DFT-r2SCAN predicts that Ca2Pt2InGe3 in Cm has a 11 component of the elastic stiffness tensor in Voigt notation of 82.7 GPa, a 12 component of the elastic stiffness tensor in Voigt notation of 57.8 GPa, a 13 component of the elastic stiffness tensor in Voigt notation of 26.7 GPa, a 22 component of the elastic stiffness tensor in Voigt notation of 159 GPa, a 23 component of the elastic stiffness tensor in Voigt notation of 93.6 GPa and a 33 component of the elastic stiffness tensor in Voigt notation of 111 GPa. DFT-r2SCAN predicts that the Ir-Zn-Ga compound Ir3Zn2Ga2 in R-3m, rhombohedral has a 11 component of the elastic stiffness tensor in Voigt notation of 298 GPa, a 12 component of the elastic stiffness tensor in Voigt notation of 169 GPa, a 13 component of the elastic stiffness tensor in Voigt notation of 122 GPa, a 33 component of the elastic stiffness tensor in Voigt notation of 279 GPa, a 44 component of the elastic stiffness tensor in Voigt notation of 36.6 GPa and a 14 component of the elastic stiffness tensor in Voigt notation of 1.7 GPa. DFT-r2SCAN predicts that the Y-Pd-Cu compound Y4PdCu3 in Pmm2, orthorhombic has a 11 component of the elastic stiffness tensor in Voigt notation of 92.4 GPa, a 12 component of the elastic stiffness tensor in Voigt notation of 58.6 GPa, a 13 component of the elastic stiffness tensor in Voigt notation of 63.4 GPa, a 22 component of the elastic stiffness tensor in Voigt notation of 109 GPa, a 23 component of the elastic stiffness tensor in Voigt notation of 65.3 GPa and a 33 component of the elastic stiffness tensor in Voigt notation of 99.6 GPa. DFT-r2SCAN gives Zn14GaAl in P4/mmm (remark: elastically unstable) a 11 component of the elastic stiffness tensor in Voigt notation of 91.9 GPa, a 12 component of the elastic stiffness tensor in Voigt notation of 108 GPa, a 13 component of the elastic stiffness tensor in Voigt notation of 58.6 GPa, a 33 component of the elastic stiffness tensor in Voigt notation of 142 GPa, a 44 component of the elastic stiffness tensor in Voigt notation of -3.6 GPa and a 66 component of the elastic stiffness tensor in Voigt notation of 44.3 GPa. r2SCAN+rVV10 predicts that C16H16Cl4N2O6U in P-1, triclinic has a 45 component of the elastic stiffness tensor in Voigt notation of -3.2 GPa, a 46 component of the elastic stiffness tensor in Voigt notation of -1.4 GPa and a 56 component of the elastic stiffness tensor in Voigt notation of -1.5 GPa. DFT-r2SCAN gives Pd5Si in C2/m a 11 component of the elastic stiffness tensor in Voigt notation of 260 GPa, a 12 component of the elastic stiffness tensor in Voigt notation of 137 GPa, a 13 component of the elastic stiffness tensor in Voigt notation of 139 GPa, a 22 component of the elastic stiffness tensor in Voigt notation of 230 GPa, a 23 component of the elastic stiffness tensor in Voigt notation of 159 GPa and a 33 component of the elastic stiffness tensor in Voigt notation of 237 GPa. r2SCAN+U gives AgNi2CoF8 (silver nickel cobalt fluoride) in Cmmm, orthorhombic a 44 component of the elastic stiffness tensor in Voigt notation of 14.3 GPa, a 55 component of the elastic stiffness tensor in Voigt notation of 25.3 GPa and a 66 component of the elastic stiffness tensor in Voigt notation of 9.4 GPa. DFT-r2SCAN predicts that NbGeSb in P4/nmm has a 11 component of the elastic stiffness tensor in Voigt notation of 233 GPa, a 12 component of the elastic stiffness tensor in Voigt notation of 78.9 GPa, a 13 component of the elastic stiffness tensor in Voigt notation of 72.7 GPa, a 33 component of the elastic stiffness tensor in Voigt notation of 275 GPa, a 44 component of the elastic stiffness tensor in Voigt notation of 88.2 GPa and a 66 component of the elastic stiffness tensor in Voigt notation of 116 GPa. r2SCAN+rVV10 gives the Ba-Cu compound Ba4Cu in Cmce, orthorhombic a 11 component of the elastic stiffness tensor in Voigt notation of 22.8 GPa, a 12 component of the elastic stiffness tensor in Voigt notation of 5.9 GPa, a 13 component of the elastic stiffness tensor in Voigt notation of 6.1 GPa, a 22 component of the elastic stiffness tensor in Voigt notation of 20.1 GPa, a 23 component of the elastic stiffness tensor in Voigt notation of 5.3 GPa and a 33 component of the elastic stiffness tensor in Voigt notation of 19.9 GPa. DFT-r2SCAN gives the Ni-Pd-Al compound Ni5PdAl6 in Cmmm, orthorhombic a 44 component of the elastic stiffness tensor in Voigt notation of 123 GPa, a 55 component of the elastic stiffness tensor in Voigt notation of 124 GPa and a 66 component of the elastic stiffness tensor in Voigt notation of 39.5 GPa. DFT-r2SCAN gives K2WO4 (potassium orthotungstate) in C2/m, monoclinic a 44 component of the elastic stiffness tensor in Voigt notation of 3.7 GPa, a 55 component of the elastic stiffness tensor in Voigt notation of 9.3 GPa, a 66 component of the elastic stiffness tensor in Voigt notation of 5.6 GPa, a 15 component of the elastic stiffness tensor in Voigt notation of 1.1 GPa, a 25 component of the elastic stiffness tensor in Voigt notation of 3.1 GPa and a 35 component of the elastic stiffness tensor in Voigt notation of 2.7 GPa. DFT-r2SCAN predicts that Ho2CoGe2 in C2/m has a 44 component of the elastic stiffness tensor in Voigt notation of 62.2 GPa, a 55 component of the elastic stiffness tensor in Voigt notation of 52.0 GPa, a 66 component of the elastic stiffness tensor in Voigt notation of 73.1 GPa, a 15 component of the elastic stiffness tensor in Voigt notation of -2.1 GPa, a 25 component of the elastic stiffness tensor in Voigt notation of 0.8 GPa and a 35 component of the elastic stiffness tensor in Voigt notation of 7.2 GPa. DFT-r2SCAN gives the La-Pd-Bi compound La5Pd2Bi in I4/mcm, tetragonal a 11 component of the elastic stiffness tensor in Voigt notation of 61.5 GPa, a 12 component of the elastic stiffness tensor in Voigt notation of 49.4 GPa, a 13 component of the elastic stiffness tensor in Voigt notation of 40.8 GPa, a 33 component of the elastic stiffness tensor in Voigt notation of 65.6 GPa, a 44 component of the elastic stiffness tensor in Voigt notation of 13.3 GPa and a 66 component of the elastic stiffness tensor in Voigt notation of 11.8 GPa. DFT-r2SCAN predicts that BaHfV2O8 (barium hafnium vanadium oxide) in P-3m1, trigonal has a 11 component of the elastic stiffness tensor in Voigt notation of 138 GPa, a 12 component of the elastic stiffness tensor in Voigt notation of 69.3 GPa, a 13 component of the elastic stiffness tensor in Voigt notation of 37.6 GPa, a 33 component of the elastic stiffness tensor in Voigt notation of 98.6 GPa, a 44 component of the elastic stiffness tensor in Voigt notation of 28.5 GPa and a 14 component of the elastic stiffness tensor in Voigt notation of 11.4 GPa. DFT-r2SCAN gives La3Ir2Pd2Si4 (lanthanum iridium palladium silicide) in Immm, orthorhombic a 44 component of the elastic stiffness tensor in Voigt notation of 55.4 GPa, a 55 component of the elastic stiffness tensor in Voigt notation of 50.2 GPa and a 66 component of the elastic stiffness tensor in Voigt notation of 73.5 GPa. DFT-r2SCAN predicts that KCd2Zn2P3 (potassium cadmium zinc phosphide) in R-3m, rhombohedral has a 11 component of the elastic stiffness tensor in Voigt notation of 124 GPa, a 12 component of the elastic stiffness tensor in Voigt notation of 36.3 GPa, a 13 component of the elastic stiffness tensor in Voigt notation of 22.6 GPa, a 33 component of the elastic stiffness tensor in Voigt notation of 72.2 GPa, a 44 component of the elastic stiffness tensor in Voigt notation of 19.3 GPa and a 14 component of the elastic stiffness tensor in Voigt notation of 4.0 GPa. r2SCAN+U predicts that CrNbO4 (chromium orthoniobate) in Pbcn, orthorhombic has a 44 component of the elastic stiffness tensor in Voigt notation of 101 GPa, a 55 component of the elastic stiffness tensor in Voigt notation of 192 GPa and a 66 component of the elastic stiffness tensor in Voigt notation of 105 GPa. DFT-r2SCAN gives Sr2YTaO6 (strontium yttrium tantalate) in P21/c, monoclinic a 44 component of the elastic stiffness tensor in Voigt notation of 82.4 GPa, a 55 component of the elastic stiffness tensor in Voigt notation of 74.3 GPa, a 66 component of the elastic stiffness tensor in Voigt notation of 89.3 GPa, a 15 component of the elastic stiffness tensor in Voigt notation of -1.5 GPa, a 25 component of the elastic stiffness tensor in Voigt notation of 6.3 GPa and a 35 component of the elastic stiffness tensor in Voigt notation of -7.4 GPa. DFT-r2SCAN gives CoNi3Ge4 in Pm a 11 component of the elastic stiffness tensor in Voigt notation of 248 GPa, a 12 component of the elastic stiffness tensor in Voigt notation of 158 GPa, a 13 component of the elastic stiffness tensor in Voigt notation of 106 GPa, a 22 component of the elastic stiffness tensor in Voigt notation of 196 GPa, a 23 component of the elastic stiffness tensor in Voigt notation of 117 GPa and a 33 component of the elastic stiffness tensor in Voigt notation of 220 GPa. DFT-r2SCAN gives V2CrB2 (vanadium chromium boride) in P4/mbm, tetragonal a 11 component of the elastic stiffness tensor in Voigt notation of 590 GPa, a 12 component of the elastic stiffness tensor in Voigt notation of 96.7 GPa, a 13 component of the elastic stiffness tensor in Voigt notation of 127 GPa, a 33 component of the elastic stiffness tensor in Voigt notation of 499 GPa, a 44 component of the elastic stiffness tensor in Voigt notation of 250 GPa and a 66 component of the elastic stiffness tensor in Voigt notation of 217 GPa. DFT-r2SCAN gives Ca2AlRhO6 (calcium aluminum rhodium oxide) in P21/c, monoclinic a 44 component of the elastic stiffness tensor in Voigt notation of 113 GPa, a 55 component of the elastic stiffness tensor in Voigt notation of 96.8 GPa, a 66 component of the elastic stiffness tensor in Voigt notation of 87.6 GPa, a 15 component of the elastic stiffness tensor in Voigt notation of -4.4 GPa, a 25 component of the elastic stiffness tensor in Voigt notation of -5.1 GPa and a 35 component of the elastic stiffness tensor in Voigt notation of 7.9 GPa. r2SCAN+rVV10 gives AgPd2Te4 (silver palladium telluride) in P2/m, monoclinic a 44 component of the elastic stiffness tensor in Voigt notation of 22.1 GPa, a 55 component of the elastic stiffness tensor in Voigt notation of 16.7 GPa, a 66 component of the elastic stiffness tensor in Voigt notation of 18.8 GPa, a 15 component of the elastic stiffness tensor in Voigt notation of -10.1 GPa, a 25 component of the elastic stiffness tensor in Voigt notation of 0.2 GPa and a 35 component of the elastic stiffness tensor in Voigt notation of -8.0 GPa. DFT-r2SCAN predicts that the Sc-Co-Sn compound Sc8Co2Sn in C2/m, monoclinic (remark: elastically unstable) has a 11 component of the elastic stiffness tensor in Voigt notation of 109 GPa, a 12 component of the elastic stiffness tensor in Voigt notation of 47.5 GPa, a 13 component of the elastic stiffness tensor in Voigt notation of 51.2 GPa, a 22 component of the elastic stiffness tensor in Voigt notation of 126 GPa, a 23 component of the elastic stiffness tensor in Voigt notation of 45.1 GPa and a 33 component of the elastic stiffness tensor in Voigt notation of 97.0 GPa. DFT-r2SCAN gives the Cu-Ag-Au compound Cu2Ag3Au3 in Immm, orthorhombic a 11 component of the elastic stiffness tensor in Voigt notation of 168 GPa, a 12 component of the elastic stiffness tensor in Voigt notation of 107 GPa, a 13 component of the elastic stiffness tensor in Voigt notation of 123 GPa, a 22 component of the elastic stiffness tensor in Voigt notation of 169 GPa, a 23 component of the elastic stiffness tensor in Voigt notation of 125 GPa and a 33 component of the elastic stiffness tensor in Voigt notation of 143 GPa.